First-principles data

| Formula | System | Method | Remark | Change in electron barrier height at the top interface relative to the stoichiometric interface [eV] |
|---|---|---|---|---|
| a shorted capacitor of wurtzite AlN (0001) between Pt(111) electrodes | 8 cation planes thick, fcc Pt strained to fit the film, abrupt single-domain model, with 1/3 H added for each outermost cation at its top interface, polarized away from the top interface | RPBE on r2SCAN+rVV10 geometries | not checked against measurements; an electrode reconstructed; an electrode reconstructed in the reference capacitor | -0.11 |
| a shorted capacitor of wurtzite Al0.67Sc0.33N (0001) between Ru(0001) electrodes | 8 cation planes thick, ordered alloy with zigzag chains of the rarer cation, hcp Ru strained to fit the film, abrupt single-domain model, with 1/3 N added for each outermost cation at its top interface, polarized toward the top interface | LDA on r2SCAN+rVV10 geometries | not checked against measurements | 0.14 |
| Pca2_1 Hf0.5Zr0.5O2(111) ferroelectric capacitor with Pt(111) electrodes under short-circuit boundary conditions | 6 cation planes thick, ordered alloy, fcc Pt strained to fit the film, abrupt single-domain model, polarization counted from cubic fluorite, with 1/2 O added for each outermost cation at its top interface, polarized toward the top interface | LDA on r2SCAN+rVV10 geometries | not checked against measurements; an electrode reconstructed; the film became distorted at an interface; an electrode reconstructed in the reference capacitor | 1.07 |
| polar Pca2_1 HfO2(111) slab between the (0001) faces of two ruthenium electrodes shorted together | 6 cation planes thick, hcp Ru strained to fit the film, abrupt single-domain model, polarization counted from cubic fluorite, with 1/2 H added for each outermost cation at its top interface, polarized away from the top interface | PBEsol on r2SCAN+rVV10 geometries | not checked against measurements | 0.11 |
| a shorted capacitor of polar (Pca21) ZrO2 (001) between Mo(110) electrodes | 8 cation planes thick, bcc Mo strained to fit the film, abrupt single-domain model, polarization counted from cubic fluorite, with 1/2 O added for each outermost cation at its top interface, polarized away from the top interface | TASK on r2SCAN+rVV10 geometries | not checked against measurements | -0.15 |
| ferroelectric orthorhombic (Pca2_1) Hf0.5Zr0.5O2(001) sandwiched between RuAl(110) electrodes under short-circuit conditions | 8 cation planes thick, ordered alloy, CsCl-type RuAl strained to the film, abrupt single-domain model, polarization referenced to cubic fluorite, 1/2 N added per outermost cation at the top interface, P pointing away from the top interface | r2SCAN+rVV10 | not checked against measurements | 0.12 |
| a shorted capacitor of polar (Pca21) Hf0.5Zr0.5O2 (001) between O-ended RuO2(100) electrodes | 8 cation planes thick, ordered alloy, rutile RuO2 strained to fit the film, abrupt single-domain model, polarization counted from cubic fluorite, with 1/2 O removed and 1/2 N added for each outermost cation at its top interface, polarized toward the top interface | r2SCAN+rVV10 | not checked against measurements; an electrode reconstructed; the film became distorted at an interface; sensitive to spin in the reference capacitor; the reference film became distorted at an interface | -0.21 |
| zero-bias junction of FE Hf0.5Zr0.5O2(001) (Pca2_1) with Ti-terminated TiN(111) on both sides | 8 cation planes thick, ordered alloy, rock-salt TiN strained to fit the film, abrupt single-domain model, polarization counted from cubic fluorite, with Ta in place of all the outermost cations and 1/2 O added for each outermost cation at its top interface, polarized toward the top interface | r2SCAN+rVV10 | not checked against measurements; the reference film became distorted at an interface | 0.78 |
| w-Al0.67Sc0.33N(0001) capacitor (Mo(110) electrodes, shorted, V = 0) | 8 cation planes thick, ordered alloy with zigzag chains of the rarer cation, bcc Mo strained to fit the film, single domain, with In in place of all the outermost cations at its top interface, polarized away from the top interface | PBEsol on r2SCAN+rVV10 geometries | not checked against measurements; an interface reacted | 0.36 |
| short-circuited metal-ferroelectric-metal capacitor of P4mm PbTiO3(001) with RuO2-terminated SrRuO3(001) as the metal | film of 17 cation layers ending in PbO, SrRuO3 (cubic perovskite) electrodes matched to the film's in-plane lattice, ideal abrupt monodomain model, La substituted for every terminal cation at the top interface, polarized toward the bottom interface | LDA on r2SCAN+rVV10 geometries | not checked against measurements; sensitive to spin; carriers spilled into the film in r2SCAN+rVV10, so barriers and fields reflect a pinned band edge, not the interface; a band edge is near the Fermi level in r2SCAN+rVV10, so carriers may spill into the film in the reference capacitor | -0.54 |
| a shorted capacitor of wurtzite Al0.67Sc0.33N (0001) between Ti-ended TiN(111) electrodes | 8 cation planes thick, ordered alloy with zigzag chains of the rarer cation, rock-salt TiN strained to fit the film, abrupt single-domain model, with 1/3 H added for each outermost cation at its top interface, polarized away from the top interface | RPBE on r2SCAN+rVV10 geometries | not checked against measurements; the electrode is strained by up to 5.6% | 0.03 |
| polar o-phase (Pca21) Hf0.5Zr0.5O2 (001) layer between two grounded Si-terminated CoSi2 (001) contacts | 8 cation planes thick, ordered alloy, fluorite-type CoSi2 strained to fit the film, abrupt single-domain model, polarization counted from cubic fluorite, with 1/2 O added for each outermost cation at its top interface, polarized away from the top interface | PBEsol on r2SCAN+rVV10 geometries | not checked against measurements; the electrode is strained by up to 5.1% | 0.90 |
| polar Pca2_1 HfO2(001) slab between the (110) faces of two molybdenum electrodes shorted together | 8 cation planes thick, bcc Mo strained to fit the film, abrupt single-domain model, polarization counted from cubic fluorite, with 1/2 O removed and 1/2 N added for each outermost cation at its top interface, polarized away from the top interface | TASK on r2SCAN+rVV10 geometries | not checked against measurements | 0.17 |
| polar Pca2_1 Hf0.5Zr0.5O2(001) slab between the (110) faces of two tungsten electrodes shorted together | 8 cation planes thick, ordered alloy, bcc W strained to fit the film, single domain, polarization counted from cubic fluorite, with Si in place of all the outermost cations at its top interface, polarized away from the top interface | RPBE on r2SCAN+rVV10 geometries | not checked against measurements; an interface reacted | 0.29 |
| Pca2_1 Hf0.5Zr0.5O2(111) ferroelectric capacitor with Ir(111) electrodes under short-circuit boundary conditions | 6 cation planes thick, ordered alloy, fcc Ir strained to fit the film, abrupt single-domain model, polarization counted from cubic fluorite, with 1 O removed for each outermost cation at its top interface, polarized toward the top interface | r2SCAN+rVV10 | not checked against measurements | -0.95 |
| a shorted capacitor of wurtzite Al0.67Sc0.33N (0001) between Pt(111) electrodes | 8 cation planes thick, ordered alloy with zigzag chains of the rarer cation, fcc Pt strained to fit the film, abrupt single-domain model, with 1 N removed and 1 O added for each outermost cation at its top interface, polarized away from the top interface | TASK on r2SCAN+rVV10 geometries | not checked against measurements | -0.09 |
| a shorted capacitor of polar (Pca21) Hf0.5Zr0.5O2 (001) between Mo(110) electrodes | 8 cation planes thick, ordered alloy, bcc Mo strained to fit the film, abrupt single-domain model, polarization counted from cubic fluorite, with Hf in place of all the outermost cations at its top interface, polarized away from the top interface | PBEsol on r2SCAN+rVV10 geometries | not checked against measurements | -0.02 |